{"compound": "monoclinic La₂Cu₃Zn₂", "space_group": "C2/m", "method": "DFT-r2SCAN", "R(450 nm) [%]": 54, "R(550 nm) [%]": 60, "R(633 nm) [%]": 63, "R(650 nm) [%]": 63}
{"compound": "rhombohedral Au₄GeP₁₀", "space_group": "R3m", "method": "DFT-r2SCAN", "R(450 nm) [%]": 42, "R(550 nm) [%]": 43, "R(633 nm) [%]": 43, "R(650 nm) [%]": 43}